Compound	Space group	Functional	Hole mass (along c) [m_e]	Hole mass (along a) [m_e]	Hole mass (along b) [m_e]
La2AgInTe5 (lanthanum silver indium telluride)	#36	r2SCAN+rVV10	0.38	0.69	2.0